1. Al(dmap)I adsorbed on Al-terminated Ni2Al3(10-11), dmap: 1-dimethylamino-2-propoxide: rev-vdW-DF2 minimum Al-Al bond length between adsorbate and surface 2.48 angstrom, nearest surface Al distance from adsorbate O 1.95 angstrom, nearest surface Al distance from adsorbate I 3.16 angstrom, length of the longest C-C bond within the adsorbed species 1.53 angstrom, aluminum–oxygen bond length in the adsorbate 1.86 angstrom, carbon–oxygen bond length in the adsorbate 1.45 angstrom